According to r2SCAN meta-GGA, Ga2Y4O (I4/mmm) has a minimum yttrium–oxygen bond distance d_min of 2.27 Å and a minimum yttrium–gallium bond distance d_min of 2.98 Å.

According to r2SCAN+rVV10 shifted to the HSE06 gap, Zr2MnK3Te6 (C2/m) has a calculated blueshift of the absorption onset from the bandgap of 0.10 eV, a direct absorption edge (α = 10 μm⁻¹) of 1.25 eV, a linear absorption coefficient (direct transitions, 589 nm) of 18 per μm and an ideal solar cell efficiency for a 0.5 μm thick absorber with direct absorption only of 20.1 %.